{"compound": "c-C(CHCH)CHCHCHCH on RuAl(110) with mixed Al/Ru termination", "method": "rev-vdW-DF2", "shortest bond from adsorbate C to surface Ru [Å]": 2.08, "shortest bond from adsorbate C to surface Al [Å]": 2.27, "longest C-C bond length within the adsorbate [Å]": 1.50}